Calculated properties

The (311) surface of L12 TiPt3 (space group Pm-3m) (7.1 Å film) was studied in r2SCAN meta-GGA, where its D(E) averaged from about 0.2 eV below to about 0.2 eV above EF equals 0.642 states/eV per atom. Hf₂Au₃ (space group P4/nmm) was studied in MGGAC, where its D(E) averaged from about 0.2 eV below to about 0.2 eV above EF equals 0.358 states/eV per atom. The (001) face of Co₄Ni₅ (space group I4/mmm) (5.2 Å thick) was studied in r2SCAN+rVV10, where its D(E) averaged from about 0.2 eV below to about 0.2 eV above EF equals 0.856 states/eV per atom, its near-EF spin polarization equals -70.67 % and its maximum local spin moment equals 2.118 μB. Within HSE06 hybrid DFT, the (101) face of IrCoGe₄ (space group P4/mmm) (10.0 Å thick) is found to have a D(E) averaged from about 0.2 eV below to about 0.2 eV above EF of 0.487 states/eV per atom.